When a (100)-oriented surface of silver thallium iodide AgTlI2 (space group I4/mcm, no. 140) (12.3 Å thick film) is calculated with HLE17, the calculated smallest direct gap is 2.396 eV.
When a (100)-oriented surface of Ba2InO3F (space group P4/nmm, no. 129) (4.2 Å thick film) is calculated with sX-LDA, the calculated smallest direct gap is 2.929 eV.